AlAg (No. 166), (112̄0)-oriented surface, d_slab = 8.9 Å / PW91 / density of states within about 0.2 eV of the Fermi level: 0.415 states/eV per atom
β-LiPb (Pm-3m) / GGA-PBE / density of states within about 0.2 eV of the Fermi level: 0.357 states/eV per atom / mean Fermi velocity: 13.57 10⁵ m/s
WNbS₄ (No. 51), atomically thin sheet, number of layers: 1 / PBE+D3(BJ) / density of states within about 0.2 eV of the Fermi level: 0.457 states/eV per atom
vanadium disilicide (VSi₂) (No. 70), (001)-oriented surface, d_slab = 12.5 Å / GGA-PBEsol / density of states within about 0.2 eV of the Fermi level: 0.726 states/eV per atom
HfPtS2Te2 (Pm), sheet, 2 layers / r2SCAN+rVV10 / density of states within about 0.2 eV of the Fermi level: 0.216 states/eV per atom
rhombohedral bismuth, (0001)-oriented surface, d_slab = 7.8 Å / GGA-PBEsol (remark: doubtful) / density of states within about 0.2 eV of the Fermi level: 0.119 states/eV per atom
Ge₂MnTe₄ (No. 160), atomically thin sheet, layer count 2 / DFT-LDA / density of states within about 0.2 eV of the Fermi level: 0.458 states/eV per atom / spin polarisation near the Fermi level: 19.48 % / largest spin moment on one atom: 3.287 μB
Cu3SbSe4 (I-42m), (100) surface, 8.6 Å film / GGA-PBE / density of states within about 0.2 eV of the Fermi level: 0.710 states/eV per atom
Hf (P6/mmm), (0001) surface, 13.1 Å film / GGA-PBE / density of states within about 0.2 eV of the Fermi level: 0.691 states/eV per atom
C40 NbSi2 (P6222) / GGA-PBEsol / density of states within about 0.2 eV of the Fermi level: 0.393 states/eV per atom
orthorhombic copper germanium selenide / GGA-PBE / density of states within about 0.2 eV of the Fermi level: 0.149 states/eV per atom
ThRu2Ge2 (I4/mmm), (100) surface, 4.2 Å film / r2SCAN+D3(BJ)+SOC / density of states within about 0.2 eV of the Fermi level: 0.755 states/eV per atom